Computed values

With HSE06, we obtain for the (C_O + Cu_i) complex in α-quartz SiO2 (space group P3221) (charge 0, spin 1/2, about C1 symmetry, nucleus: O with 2 Si at 1.60 to 1.63 Å, 2.77 Å from the atom with the most spin) a ¹⁷O principal hyperfine coupling constant (smallest in magnitude) of -12.7 MHz, a ¹⁷O principal hyperfine coupling constant (middle by magnitude) of -12.9 MHz, an oxygen-17 hyperfine interaction tensor eigenvalue farthest from zero of -23.9 MHz and a core spin-polarisation contribution to A_iso(¹⁷O) of 2.60 MHz.
With HSE06, we obtain for the point defect Pt_Ga in monoclinic InGaZnO4 (space group P2/m) (Ga and Zn ordered in rows, charge +2, spin 1/2, about C1 symmetry, nucleus: O with 1 Pt at 1.91 Å, 1 Ga at 1.93 Å and 1 Zn at 2.11 Å, 1.91 Å from the atom with the most spin) a ¹⁷O principal hyperfine coupling constant (smallest in magnitude) of -9.11 MHz, a ¹⁷O principal hyperfine coupling constant (middle by magnitude) of -11.6 MHz, an oxygen-17 hyperfine interaction tensor eigenvalue farthest from zero of -78.4 MHz and a core spin-polarisation contribution to A_iso(¹⁷O) of 17.4 MHz.
With HSE06, we obtain for the point defect N_O in monoclinic HfO2 (space group P21/c) (charge 0, spin 1/2, on the O site with 3 Hf at a mean 2.08 Å, about C1 symmetry, nucleus: O with 3 Hf at 2.03 to 2.15 Å, 2.78 Å from the atom with the most spin) (remark: this charge is never the stable one) a ¹⁷O principal hyperfine coupling constant (smallest in magnitude) of -6.10 MHz, a ¹⁷O principal hyperfine coupling constant (middle by magnitude) of -6.38 MHz, an oxygen-17 hyperfine interaction tensor eigenvalue farthest from zero of -22.6 MHz and a core spin-polarisation contribution to A_iso(¹⁷O) of 4.38 MHz.
Calculations on the (Al_Zn + V_Zn) complex in wurtzite ZnO (charge +1, spin 1, about Cs symmetry, nucleus: O with 3 Zn at 2.00 to 2.01 Å, with the most spin, mean of 2 alike) with HSE06 yield a ¹⁷O principal hyperfine coupling constant (smallest in magnitude) of 35.6 MHz, a ¹⁷O principal hyperfine coupling constant (middle by magnitude) of 35.8 MHz, an oxygen-17 hyperfine interaction tensor eigenvalue farthest from zero of -152 MHz and a core spin-polarisation contribution to A_iso(¹⁷O) of 54.1 MHz.
Calculations on interstitial O next to interstitial O in beta-Ga2O3 (space group C2/m) (charge -1, spin 1/2, about Ci symmetry, nucleus: O with 3 Ga at 1.84 to 1.96 Å, 2.52 Å from the atom with the most spin, mean of 2 alike) with HSE06 (remark: this charge is never the stable one) yield a ¹⁷O principal hyperfine coupling constant (smallest in magnitude) of -4.81 MHz, a ¹⁷O principal hyperfine coupling constant (middle by magnitude) of -5.04 MHz, an oxygen-17 hyperfine interaction tensor eigenvalue farthest from zero of -14.0 MHz and a core spin-polarisation contribution to A_iso(¹⁷O) of 2.00 MHz.
Calculations on the point defect C_Al in alpha-Al2O3 (space group R-3c) (charge +2, spin 1/2, about C1 symmetry, nucleus: O with 4 Al at 1.88 to 2.04 Å, 2.44 Å from the atom with the most spin) with HSE06 yield a ¹⁷O principal hyperfine coupling constant (smallest in magnitude) of 3.59 MHz, a ¹⁷O principal hyperfine coupling constant (middle by magnitude) of 3.72 MHz, an oxygen-17 hyperfine interaction tensor eigenvalue farthest from zero of -77.6 MHz and a core spin-polarisation contribution to A_iso(¹⁷O) of 22.5 MHz.
With HSE06, we obtain for the point defect V_Si in sinoite (Si2N2O) (charge -1, spin 1/2, about C1 symmetry, nucleus: O with 2 Si at 1.62 to 1.63 Å, 2.64 Å from the atom with the most spin) (remark: this charge is never the stable one) a ¹⁷O principal hyperfine coupling constant (smallest in magnitude) of 0.02 MHz, a ¹⁷O principal hyperfine coupling constant (middle by magnitude) of -0.06 MHz, an oxygen-17 hyperfine interaction tensor eigenvalue farthest from zero of -19.4 MHz and a core spin-polarisation contribution to A_iso(¹⁷O) of 5.06 MHz.
With HSE06, we obtain for interstitial Zr in monoclinic ZrO2 (space group P21/c) (charge +3, spin 1/2, about C1 symmetry, nucleus: O with 4 Zr at 2.07 to 2.30 Å, 4.02 Å from the atom with the most spin) a ¹⁷O principal hyperfine coupling constant (smallest in magnitude) of 1.33 MHz, a ¹⁷O principal hyperfine coupling constant (middle by magnitude) of 1.87 MHz, an oxygen-17 hyperfine interaction tensor eigenvalue farthest from zero of -5.01 MHz and a core spin-polarisation contribution to A_iso(¹⁷O) of 1.29 MHz.
Calculations on the point defect Cu_In in bixbyite In2O3 (charge -1, spin 1/2, on the In site with 6 O at a mean 2.19 Å, about C2 symmetry, nucleus: O with 3 In at 2.13 to 2.18 Å and 1 Cu at 2.17 Å, 2.17 Å from the atom with the most spin, mean of 2 alike) with HSE06 yield a ¹⁷O principal hyperfine coupling constant (smallest in magnitude) of -16.1 MHz, a ¹⁷O principal hyperfine coupling constant (middle by magnitude) of -16.1 MHz, an oxygen-17 hyperfine interaction tensor eigenvalue farthest from zero of -42.2 MHz and a core spin-polarisation contribution to A_iso(¹⁷O) of 6.78 MHz.